Simulation summary

| Formula | Symmetry | Case | Method | Remark | E_surf [J m-2] |
|---|---|---|---|---|---|
| La2NiGaSi2 | Imm2 | (010) surface, 8.4 Å film | PET-OMat-S (machine-learned potential) | - | 1.13 |
| Ag1 Cl3 Sn1 | R-3 | (0001) face, 12.0 Å film | DFT-HSE06 | - | 0.01 |
| brannerite (UTi2O6) | - | (010) face, 5.6 Å film | MACE-MPA-0 (machine-learned potential) | - | 0.80 |
| S3 Sn1 Zr1 | Pnma | (010) face, 3.7 Å film | DFT (LDA) | doubtful: it includes the strain energy of another functional's geometry | 0.51 |
| Ti4Ru5Ga | P4/mmm | (110) surface, 6.5 Å film | PET-OMat-S (machine-learned potential) | - | 2.39 |
| Ag2 In1 Sr2 | C2/c | (100) face, 10.2 Å film | r2SCAN+D4 | doubtful: it includes the strain energy of another functional's geometry | 0.65 |
| Ag3 Cu7 | P4/mmm | (110) face, 6.0 Å film | r2SCAN+rVV10 | - | 1.67 |
| Ru3GeSi2 | P4/mmm | (110) surface, 4.2 Å film | DFT-PBEsol | - | 1.96 |
| La1 Nb1 O1 P1 | P4/nmm | (100) face, 12.0 Å film | DFT-HSE06 | doubtful: it includes the strain energy of another functional's geometry | 1.41 |
| Mg1 O3 Zn2 | P-3m1 | (11-20) face, 4.5 Å film | rigid-ion Morse (force field) | - | 2.00 |
| Cu4 Pd4 Pt1 | I4/mmm | (001) face, 7.4 Å film | DFT-r2SCAN | - | 1.75 |
| B2 Fe1 Mn1 | Amm2 | (010) face, 5.8 Å film | PET-OMat-S (machine-learned potential) | - | 3.15 |
| Ba7 Ca1 Sr4 | P-3m1 | (10-10) face, 5.8 Å film | BEEF-vdW | doubtful: it includes the strain energy of another functional's geometry | 0.41 |
| C2 O1 Ti4 | C2/m | (001) face, 13.9 Å film | optB88-vdW | doubtful: it includes the strain energy of another functional's geometry | 2.42 |
| Ti2AlC | R3m | (11-20) surface, 6.1 Å film | DFT-r2SCAN | - | 2.48 |
| As2 U1 | P4/nmm | (100) face, 7.8 Å film | PBEsol+SOC | - | 1.47 |
| Ag2 Ga1 Sr2 | C2/c | (100) face, 20.0 Å film | DFT-HSE06 | doubtful: it includes the strain energy of another functional's geometry | 0.53 |
| Cu1 S1 Te1 Y1 | P21/c | (100) face, 12.4 Å film | DFT-r2SCAN | - | 0.77 |
| Al4 Au3 Ca2 Si2 | Cmmm | (110) face, 12.2 Å film | vdW-DF-cx | doubtful: it includes the strain energy of another functional's geometry | 1.32 |
| Au5 Sr1 Zn1 | I-4m2 | (100) face, 3.6 Å film | DFT-PBEsol | - | 1.08 |
| Cu8 In1 | I4/mmm | (110) face, 11.0 Å film | HISS | doubtful: it includes the strain energy of another functional's geometry | 1.51 |
| Ta8Sn | I4/mmm | (100) surface, 19.6 Å film | DFT-PBEsol | - | 3.13 |
| Y5NiAu4 | P4/mmm | (110) surface, 9.9 Å film | DFT (LDA) | doubtful: it includes the strain energy of another functional's geometry | 1.37 |
| Al1 Mo4 Nb5 | P4/mmm | (110) face, 6.9 Å film | DFT-PBEsol | - | 2.70 |
| Ca2 La1 Zn3 | P4/mmm | (110) face, 10.2 Å film | HSE12s | doubtful: it includes the strain energy of another functional's geometry | 0.69 |
| Ba1 F6 Os1 | R-3 | (11-20) face, 3.7 Å film | r2SCAN+D3(BJ)-ATM | doubtful: it includes the strain energy of another functional's geometry | 0.34 |
| NiAgF2 | R-3m | (11-20) surface, 5.8 Å film | AM05 | doubtful: it includes the strain energy of another functional's geometry | 0.71 |
| Cl1 I1 Rb1 | P-1 | (100) face, 13.7 Å film | SevenNet-0 (machine-learned potential) | - | 0.13 |
| Si6 Ta1 V1 W1 | Fmm2 | (010) face, 4.0 Å film | r2SCAN+D3(BJ)-ATM | doubtful: it includes the strain energy of another functional's geometry | 2.52 |
| As2 Ga1 In4 Sb3 | I-4m2 | (100) face, 6.7 Å film | r2SCAN+D3(BJ) | doubtful: it includes the strain energy of another functional's geometry | 0.62 |
| C1 Hf3 N2 Nb1 | Imm2 | (100) face, 11.1 Å film | optB88-vdW | doubtful: it includes the strain energy of another functional's geometry | 1.94 |
| Co1 Na1 Ni2 O6 | C2/m | (100) face, 9.3 Å film | HSE12s | doubtful: it includes the strain energy of another functional's geometry | 1.76 |